DFT results

HSE06 predicts that Ti₇BiLa₂₄O₄₈ in Cm, No. 8 (remark: the magnetic order is undecided) has a magnetization M of 0.01 Bohr magnetons per atom.
HSE06 predicts that CuAg₂PS₄ in Pmn2₁, No. 31 has a magnetization M of 0.00 Bohr magnetons per atom.
r²SCAN gives HfTa2N in P4/nmm a magnetization M of 0.00 Bohr magnetons per atom.
r²SCAN predicts that TiP in P6₃/mmc, No. 194 has a magnetization M of 0.00 Bohr magnetons per atom.